First-principles data

Q: What does r2SCAN+SOC give for holes in Sr2PtTiO6 (space group I4/m) (remark: The undoped crystal's own electrons and holes change the coefficient by 10 μV/K or more up to 10¹⁸ per cm³ at 900 K, and the second set's often at heavier doping and lower temperature too. Those values hang on the gap, and on giving electrons and holes the same relaxation time. r2SCAN usually makes a gap too narrow. HSE06 gives these bands a gap of 2.48 eV)?
A: The maximum power factor per unit relaxation time (PF/τ) at 300 K is 20 ×10¹⁰ W/(m K² s), the maximum power factor per unit relaxation time (PF/τ) at 600 K is 36 ×10¹⁰ W/(m K² s) and the maximum power factor per unit relaxation time (PF/τ) at 900 K is 44 ×10¹⁰ W/(m K² s).

Q: What does HSE06+SOC give for free holes in tetragonal PZT 75/25 (space group No. 107)?
A: The maximum power factor per unit relaxation time (PF/τ) at 300 K is 7.0 ×10¹⁰ W/(m K² s), the maximum power factor per unit relaxation time (PF/τ) at 600 K is 18 ×10¹⁰ W/(m K² s) and the maximum power factor per unit relaxation time (PF/τ) at 900 K is 32 ×10¹⁰ W/(m K² s).